First-principles data

scheelite ZrGeO₄(001) slab, slab thickness = 7.9 Å by rigid-ion Morse (force field) -> surface energy γ 1.5 J/m²
Bi₂SSeTe in R3m, two-dimensional structure, N = 2 layers by PBE+D3(BJ) (remark: doubtful) -> valence band maximum below the vacuum level 5.8 eV